- BeZnS2 (Pna2_1), neutral Cu interstitial defect, relative to the pure elements, supercell of 32 atoms: r2SCAN+D3(BJ) formation energy E_f 3.85 eV
- Zr2Co2Al (Immm), neutral vacant Zr site, relative to the pure elements, supercell of 30 atoms: AM05 (remark: doubtful: it includes the strain energy of another functional's geometry) formation energy E_f 3.70 eV
- TaIrSi (Pnma), neutral Ir vacancy, 24-atom cell, from the pure elements: vdW-DF-C09 (remark: doubtful: it includes the strain energy of another functional's geometry) formation energy E_f 2.83 eV
- W2Sn2S7Se (Cm), neutral vacant S site (site 2 of 5), relative to the pure elements, supercell of 36 atoms: r²SCAN formation energy E_f 1.16 eV
- Cd2HgZnS4 (P1), neutral vacant S site (next to 3 Cd and 1 Zn), relative to the pure elements, supercell of 32 atoms: N12 (remark: doubtful: it includes the strain energy of another functional's geometry) formation energy E_f 2.51 eV
- Ba2Pt4NiGe3 (P-4m2), neutral vacant Ge site (4-fold site), relative to the pure elements, supercell of 30 atoms: r2SCAN+SOC (remark: doubtful: it includes the strain energy of another functional's geometry) formation energy E_f 1.64 eV
- Mo2CuAl9 (P312), neutral Cu on the Mo site (next to 9 Al and 3 Cu), relative to the pure elements, supercell of 36 atoms: r2SCAN+rVV10 formation energy E_f 0.07 eV
- Ba2Au4ZnGe3 (P-4m2), neutral Zn-on-Au antisite (site 2 of 3), 30-atom cell, from the pure elements: PBEsol formation energy E_f 0.21 eV